We ran r²SCAN+U on Fe2MnO12Sb3 in No. 109 and found that its current spin polarization P (maximized over direction) is 0.0 %, its largest altermagnetic splitting between spin-up and spin-down bands is 0.00 eV, its average altermagnetic (AM) splitting of opposite-spin bands is 0.000 eV and its energy of the lowest non-altermagnetic order relative to the lowest altermagnetic order is -7.3 meV per magnetic atom. We ran r2SCAN on FeSiZr in No. 62 and found that its current spin polarization P (maximized over direction) is 0.0 %, its largest altermagnetic splitting between spin-up and spin-down bands is 0.00 eV, its average altermagnetic (AM) splitting of opposite-spin bands is 0.000 eV and its energy of the lowest non-altermagnetic order relative to the lowest altermagnetic order is -26.3 meV per magnetic atom. We ran r2SCAN on CrKO8Se2 in No. 12 and found that its current spin polarization P (maximized over direction) is 0.0 %, its largest altermagnetic splitting between spin-up and spin-down bands is 0.00 eV and its average altermagnetic (AM) splitting of opposite-spin bands is 0.000 eV. When RbCuF3 in I4/mcm is calculated with r2SCAN, the current spin polarization P (maximized over direction) is 0.0 %, the largest altermagnetic splitting between spin-up and spin-down bands is 0.00 eV and the average altermagnetic (AM) splitting of opposite-spin bands is 0.000 eV. When Cl5K2Ni in No. 123 is calculated with r²SCAN+U+rVV10, the current spin polarization P (maximized over direction) is 0.0 %, the largest altermagnetic splitting between spin-up and spin-down bands is 0.00 eV and the average altermagnetic (AM) splitting of opposite-spin bands is 0.000 eV. We ran r²SCAN+U on CoCsCuF6 in No. 15 and found that its current spin polarization P (maximized over direction) is 0.0 %, its largest altermagnetic splitting between spin-up and spin-down bands is 0.00 eV and its average altermagnetic (AM) splitting of opposite-spin bands is 0.000 eV. When Cl2Cu in No. 88 is calculated with r²SCAN+rVV10, the current spin polarization P (maximized over direction) is 0.0 %, the largest altermagnetic splitting between spin-up and spin-down bands is 0.00 eV, the average altermagnetic (AM) splitting of opposite-spin bands is 0.000 eV and the energy of the lowest non-altermagnetic order relative to the lowest altermagnetic order is -9.2 meV per magnetic atom. We ran r2SCAN on CoF4Li in No. 14 and found that its current spin polarization P (maximized over direction) is 0.0 %, its largest altermagnetic splitting between spin-up and spin-down bands is 0.00 eV, its average altermagnetic (AM) splitting of opposite-spin bands is 0.000 eV and its energy of the lowest non-altermagnetic order relative to the lowest altermagnetic order is -0.5 meV per magnetic atom. When Br4CrNi in No. 7 is calculated with r²SCAN+U+rVV10, the current spin polarization P (maximized over direction) is 0.0 %, the largest altermagnetic splitting between spin-up and spin-down bands is 0.00 eV, the average altermagnetic (AM) splitting of opposite-spin bands is 0.000 eV and the energy of the lowest non-altermagnetic order relative to the lowest altermagnetic order is -0.5 meV per magnetic atom. When NaOsSiO5 in C2/c is calculated with r2SCAN, the current spin polarization P (maximized over direction) is 0.0 %, the largest altermagnetic splitting between spin-up and spin-down bands is 0.00 eV, the average altermagnetic (AM) splitting of opposite-spin bands is 0.000 eV and the energy of the lowest non-altermagnetic order relative to the lowest altermagnetic order is -23.4 meV per magnetic atom. When Cl4CoNa2 in No. 62 is calculated with r²SCAN+U, the current spin polarization P (maximized over direction) is 0.0 %, the largest altermagnetic splitting between spin-up and spin-down bands is 0.00 eV, the average altermagnetic (AM) splitting of opposite-spin bands is 0.000 eV and the energy of the lowest non-altermagnetic order relative to the lowest altermagnetic order is -0.4 meV per magnetic atom. We ran r2SCAN on F8Pd3 in No. 12 and found that its current spin polarization P (maximized over direction) is 0.0 %, its largest altermagnetic splitting between spin-up and spin-down bands is 0.00 eV and its average altermagnetic (AM) splitting of opposite-spin bands is 0.000 eV. When AsFeMgO5 in No. 15 is calculated with r2SCAN, the current spin polarization P (maximized over direction) is 0.0 %, the largest altermagnetic splitting between spin-up and spin-down bands is 0.00 eV, the average altermagnetic (AM) splitting of opposite-spin bands is 0.000 eV and the energy of the lowest non-altermagnetic order relative to the lowest altermagnetic order is -6.0 meV per magnetic atom. When paramelaconite (Cu4O3) is calculated with r2SCAN, the current spin polarization P (maximized over direction) is 0.0 %, the largest altermagnetic splitting between spin-up and spin-down bands is 0.00 eV, the average altermagnetic (AM) splitting of opposite-spin bands is 0.000 eV and the energy of the lowest non-altermagnetic order relative to the lowest altermagnetic order is -10.8 meV per magnetic atom. When Cl3SV2 in No. 15 is calculated with r²SCAN+U+rVV10, the current spin polarization P (maximized over direction) is 0.0 %, the largest altermagnetic splitting between spin-up and spin-down bands is 0.00 eV, the average altermagnetic (AM) splitting of opposite-spin bands is 0.000 eV and the energy of the lowest non-altermagnetic order relative to the lowest altermagnetic order is -25.1 meV per magnetic atom. We ran r²SCAN+rVV10 on CsF6MnPd in No. 76 and found that its current spin polarization P (maximized over direction) is 0.0 %, its largest altermagnetic splitting between spin-up and spin-down bands is 0.00 eV, its average altermagnetic (AM) splitting of opposite-spin bands is 0.000 eV and its energy of the lowest non-altermagnetic order relative to the lowest altermagnetic order is -6.9 meV per magnetic atom.